Task: estimate the PBEsol result for Mn_{Nb} in hexagonal Nb3Te4 in P63/m (1 in every 18 substituted).
Answer: substitution energy E_sub 1.23 eV

Q: What does r2SCAN give for tetragonal Sr2MgIr4Sn3 in P-4m2?
A: The heat of formation is -0.53 eV/atom.

Q: What does MACE-MPA-0 (machine-learned potential) give for triclinic CdHg3Mg2O6 in P1?
A: The volume per atom is 15.9 Å3/atom.

Q: What does PBEsol give for monoclinic Tl4C2SeS5 in C2?
A: The reciprocal of the direction-averaged inverse hole effective mass is 1.189 m0 and the energy of mixing ΔE_mix (reference states: Tl2CS3 and Tl2CSe3, both in space group C2/c) is -1.559 meV atom⁻¹.

Q: What does HSE06 give for Sr_{La} in tetragonal LaAgIn5 in P4/mmm (1 in every 4 substituted)?
A: The N(E) within ~0.4 eV of EF is 0.399 states/eV per atom.

Q: What does r2SCAN give for hexagonal BeY3CrS7 in P63 (remark: not the ground state)?
A: The lattice parameter a is 9.579 angstrom and the lattice constant c is 6.048 angstrom.

Task: estimate the rMS-RPBEl result for Ga substituting for Zn (4-fold site) in CrZnSF5 in P1 (1 in 4) (remark: doubtful: the run may have ended in a false, metastable or unconverged electronic or spin state).
Answer: total spin magnetic moment of the cell 13 μ_B

Task: estimate the PBEsol result for Au_{Mg} (8-fold site) in hexagonal ordered Mg0.625Zn0.375 in P63/mcm (1 in every 20 substituted).
Answer: substitution energy E_sub -0.96 eV

Q: What does HSE06 give for the (001) surface of tetragonal Hf2TiO6 in P42/mnm (4.7 Å slab)?
A: The calculated E_gap is 3.39 eV.

Q: What does HSE12s give for the (110) surface of carbon nitride imide (HC2N3) (11.6 Å slab)?
A: The ionization potential (IP) is 7.61 eV.

Q: What does MS-B86bl give for tetragonal Rb2TeO4 in I4/mmm?
A: The calculated largest spacing between adjacent energy levels near the Fermi level is 1.692 eV and the calculated energy of the lowest unoccupied state relative to the highest occupied state is 1.692 eV.

Task: estimate the HSE06 result for Pb_{Pd} (13-fold site) in hexagonal Pd6Sn2Te in P-62m (1 in every 18 substituted).
Answer: N(E) within ~0.4 eV of EF 0.345 states/eV per atom

Task: estimate the HSE06 result for the (010) surface of GeSi5 in Pmn21 (11.6 Å film, hydrogen-capped).
Answer: calculated smallest direct gap 1.535 eV and surface formation energy with respect to the bulk and H2 molecules 0.196 J/m^2

Q: What does r2SCAN give for rhombohedral Ti2SnN in R3m?
A: The N(E) within ~0.2 eV of EF is 0.575 states/eV per atom and the average electron speed at the Fermi level is 3.856 10⁵ m/s.

Q: What does PBEsol give for rhombohedral Y2PtTe in R-3m?
A: The heat of formation is -1.26 eV/atom.

Q: What does r2SCAN+D3(BJ) give for VPtS2Se2 in C2/m?
A: The mean spacing of neighbouring layers is 5.410 angstrom.

Task: estimate the rSCAN result for rhombohedral Mg3MoO6 in R-3.
Answer: calculated largest spacing between adjacent energy levels near the Fermi level 2.787 eV and calculated energy of the lowest unoccupied state relative to the highest occupied state 2.787 eV

Q: What does HSE06 give for Fe_{Cd} in rhombohedral CdCN2 in R-3m (1 in every 13 substituted) (remark: doubtful)?
A: The calculated largest spacing between adjacent energy levels near the Fermi level is 3.030 eV.

Q: What does optB88-vdW give for the (110) surface of tetragonal Pt5Pd3 in P4/mmm (9.8 Å slab)?
A: The N(E) within ~0.2 eV of EF is 1.824 states/eV per atom.

Task: estimate the v2-sregTM result for the (110) surface of orthorhombic MgLa2O4 in Cmce (7.5 Å slab).
Answer: ionization potential (IP) 4.66 eV

Q: What does MACE-MPA-0 (machine-learned potential) give for Sn_{Bi} in tetragonal CaCuBi in P4/nmm (1 in every 8 substituted)?
A: The substitution energy E_sub is -0.10 eV.

Task: estimate the AM05 result for orthorhombic GePtO4 in Cmmm.
Answer: volume per atom 10.3 Å3/atom

Task: estimate the HISS+SOC result for a film, in (10-10) orientation, of Pd6Sn2Si (approximately 12 Å thick, indexed in the ordered unit cell, with Pt on the outermost Pd sites).
Answer: N(E) within ~0.2 eV of EF 0.214 states/eV per atom

Q: What does MS2 give for orthorhombic Sn2PbTeO4Br2 in Amm2 (remark: doubtful: it includes the strain energy of another functional's geometry)?
A: The energy of mixing ΔE_mix (reference states: Pb3TeO4Br2 and Sn3TeO4Br2, both in space group Amm2) is 3.792 meV atom⁻¹.

Task: estimate the WC result for the (11-20) surface of trigonal Au3Ag3In2 in P3m1 (7.4 Å slab).
Answer: work function 4.20 eV

Task: estimate the SevenNet-0 (machine-learned potential) result for Ni_{Pd} (site 1 of 2) in tetragonal Hf5Pd3 in P4/mmm (1 in every 12 substituted).
Answer: substitution energy E_sub 0.64 eV

Q: What does HSE06 give for the (001) surface of orthorhombic Mg3MoN3 in Cmcm (4.4 Å slab)?
A: The ionization potential (IP) is 3.15 eV.

Task: estimate the EAM (force field) result for the (10-11) surface of rhombohedral Fe2Co2Al in R-3m (9.9 Å slab).
Answer: E_surf 2.09 J/m^2

Task: estimate the LDA result for the (110) surface of cubic K2MnH6 in Fm-3m (8.6 Å slab).
Answer: ionization potential (IP) 5.67 eV

Q: What does mBEEF give for hexagonal HoFe3BC in P63/mmc (remark: doubtful: it includes the strain energy of another functional's geometry)?
A: The energy of mixing ΔE_mix (reference states: HoFe3B2 and HoFe3C2, both in space group P6/mmm) is 34.12 meV atom⁻¹.

Task: estimate the HSE06 result for the (100) surface of tetragonal Mg2ZrRh in I4/mmm (6.4 Å slab) (remark: doubtful: it includes the strain energy of another functional's geometry).
Answer: E_surf 1.32 J/m^2

Q: What does PET-OMat-S (machine-learned potential) give for rhombohedral Rb3K2CuAsP in R3m?
A: The S-wave velocity of the polycrystalline material is 1.874 km s⁻¹ and the Debye temperature derived from elastic moduli is 192.7 K.